Simulation summary

| formula | case | functional | remark | base-10 logarithm of the uptake rate on Ru(0001) relative to SiOCH at 150 °C |
|---|---|---|---|---|
| bare Ru(0001) versus methylated amorphous SiO2 (a model of SiOCH), with 2.8 Si-CH3 and 1.4 OH per nm² | initial uptake of tricarbonyl(trimethylenemethane)ruthenium after the inhibitor trimethylamine (100 Pa; a full layer wherever it stays), under 10 Pa of precursor | transition-state theory on r2SCAN+rVV10 (no better than guessing on published processes) | this method missed its lab check on sticking probabilities; first steps on ideal surfaces, not a film's selectivity; one patch of a glass that a learned potential made; the slab may have a lower form; this approach missed its lab check on selectivity; uptake on Ru(0001) is rough; uptake on SiOCH may be too low | 0.0 |